Calculated properties

Formula & Symmetry & Functional & Pressure coefficient of the highest-frequency mode [cm-1/GPa] & Mode Grüneisen parameter γ of the highest optical phonon & γ_min for phonon modes with ω ≥ 50 cm-1 & K [GPa] \\
\hline
yttrium indium telluride (YInTe3) & Ama2, #40 & r2SCAN+rVV10 & 4.4 & 0.35 & 0.2 & 15 \\
barium zinc niobium oxide (Ba3ZnNb2O9) & P-3m1, #164 & r2SCAN & 6.3 & 1.19 & 0.42 & 148 \\